DFT results

r²SCAN run on CuHgInTe₃ (Cm) (remark: without scattering by electrons) finished: r2SCAN-BTE κl ∥ a at room temperature = 1.59 W m⁻¹ K⁻¹, κ_lat,b (300 K, BTE, r2SCAN) = 1.94 W m⁻¹ K⁻¹, lattice thermal conductivity along the c axis at room temperature (BTE, r2SCAN) = 1.55 W m⁻¹ K⁻¹, isotope-pure κph at room temperature, averaged over directions (BTE, r2SCAN) = 1.66 W m⁻¹ K⁻¹, maximum directional lattice thermal conductivity at room temperature from the Boltzmann transport equation with r2SCAN = 1.94 W m⁻¹ K⁻¹